Computed values

Task: estimate the MACE-MPA-0 (machine-learned potential) result for a neutral Ir vacancy in ScIrBi (F-43m) (24-atom cell, from the pure elements).
Answer: formation energy E_f 0.4 eV

Task: estimate the vdW-DF3-opt1 result for the HfGeO4 (101) surface (I4_1/a) (13.2 Å slab).
Answer: theoretical min. direct gap 3.404 eV

Task: estimate the r2SCAN result for manganese aluminum gallium germanide (Mn4AlGa3Ge4) (I4mm).
Answer: average volume per atom 15 Å^3/atom

Q: What does HSE06 give for the (110) surface of TaSi2C3 (Cmc21) (4.9 Å film)?
A: The theoretical bandgap is 0.0 eV.

Task: estimate the r2SCAN result for intermetallic Mo3Ru5 (P-6m2).
Answer: average volume per atom 14 Å^3/atom

Task: estimate the GFN1-xTB (tight binding) result for Cl replacing S (ClS) (site 5 of 7) in TaW3S7Se (Pm) (sublattice concentration 1/28).
Answer: D(E) averaged from about 0.4 eV below to about 0.4 eV above EF 0.381 states/eV per atom

Task: estimate the PBEsol result for hafnium zirconium indium nitride (HfZrIn2N4) (Imma).
Answer: formation enthalpy -0.8 eV per atom

Q: What does HSE06 give for the (100) face of chromium phosphide (CrP2) (C2/m) (17.6 Å slab)?
A: The theoretical bandgap is 0.0 eV.

Q: What does SCAN+rVV10 give for Sc replacing Ta (ScTa) in tantalum silicide (TaSi2) (P3_212) (sublattice concentration 1/9) (remark: doubtful: it includes the strain energy of another functional's geometry)?
A: The ΔE_sub is 0.1 eV.

Task: estimate the SOGGA11 result for CoPd2Ni (R3m).
Answer: D(E) averaged from about 0.4 eV below to about 0.4 eV above EF 1.295 states/eV per atom, near-EF spin polarization -50.10 % and maximum spin magnetic moment on a single atom 1.842 μ_B

Task: estimate the r2SCAN result for a neutral S vacancy (next to 2 Mn and 1 Ti) in a sheet of TiMn2S6 (27-atom cell, from the pure elements).
Answer: formation energy E_f 1.3 eV

Q: What does r2SCAN give for intermetallic BaCo2Ga5 (Immm)?
A: The D(E) averaged from about 0.2 eV below to about 0.2 eV above EF is 0.515 states/eV per atom.

Q: What does r2SCAN give for intermetallic YPtSn (P-62m)?
A: The D(E) averaged from about 0.2 eV below to about 0.2 eV above EF is 0.293 states/eV per atom.

Task: estimate the PBEsol result for Ir replacing Rh (IrRh) in intermetallic RhCo2Ni3Al6 (P4mm) (sublattice concentration 1/4).
Answer: D(E) averaged from about 0.4 eV below to about 0.4 eV above EF 0.459 states/eV per atom, near-EF spin polarization 2.84 % and maximum spin magnetic moment on a single atom 0.170 μ_B

Task: estimate the PBEsol result for Hf replacing Nb (HfNb) in palmierite-type Ba3Nb2O8 (sublattice concentration 1/4).
Answer: M_tot per cell 1 μ_B and maximum spin magnetic moment on a single atom 0.206 μ_B

Task: estimate the HSE06 result for potassium scandium tantalum oxide (K3ScTa2O9) (P-3m1).
Answer: bulk modulus K 150 GPa